Simulation summary

[r²SCAN] a-InGaZnO4 (low density, 5.53 g/cc), Ga atom (bonded to 4 O; 3.25 Å from the defect) at interstitial H (charge +1; as a hydroxyl; nearest metals Zn at 2.6 Å, In at 2.7 Å, In at 2.8 Å, Ga at 3.2 Å and Ga at 3.2 Å) (remark: not checked against measurements; a learned potential made the glass; includes a lasting rearrangement of the glass; without the cell's charged background, about 0.2 eV higher per unit of positive charge; with the core hole its sign may differ): initial-state Ga 1s binding-energy shift (relative to its element's mean in the defect-free film) = 0.34 eV, initial-state Ga 1s binding-energy shift (relative to the same atom without the defect) = 0.23 eV
[r²SCAN] amorphous multicomponent oxide with In, Ga and Zn cations in a mole ratio of 2:1:1, Ga atom (bonded to 5 O; 3.74 Å from the defect) at an O vacancy holding one H (charge -1; as H on metal; the missing O was bonded to 2 Ga and 1 Zn; nearest metals Ga at 1.7 Å, Ga at 1.9 Å, Zn at 2.4 Å, Ga at 2.6 Å and Ga at 3.7 Å) (remark: not checked against measurements; a learned potential made the glass; the structure isn't a minimum in HSE06; metals trap two of the electrons, and in HSE06 such forms are almost never as stable as charge +1; without the cell's charged background, about 0.2 eV higher per unit of positive charge; with the core hole its sign may differ): initial-state Ga 1s binding-energy shift (relative to its element's mean in the defect-free film) = 0.17 eV, initial-state Ga 1s binding-energy shift (relative to the same atom without the defect) = 0.04 eV
[r²SCAN] amorphous Ga2O3, Ga atom (bonded to 5 O; 3.42 Å from the defect) at interstitial H (charge -1; as H on metal; nearest metals Ga at 1.7 Å, Ga at 1.8 Å, Ga at 2.6 Å, Ga at 3.2 Å and Ga at 3.4 Å) (remark: not checked against measurements; a learned potential made the glass; usually not the lowest form at this charge; without the cell's charged background, about 0.2 eV higher per unit of positive charge; with the core hole its sign may differ): initial-state Ga 1s binding-energy shift (relative to its element's mean in the defect-free film) = -0.11 eV, initial-state Ga 1s binding-energy shift (relative to the same atom without the defect) = -0.05 eV
[r²SCAN] amorphous multicomponent oxide with In, Ga and Zn cations in a mole ratio of 3:1:2, Ga atom (neighbours O at 1.82, 1.82, 1.85 and 1.88 Å; nearest metal In at 2.81 Å), defect-free, quenched sample 2 (remark: not checked against measurements; a learned potential made the glass): initial-state Ga 1s binding-energy shift (relative to its element's mean in the defect-free film) = 0.11 eV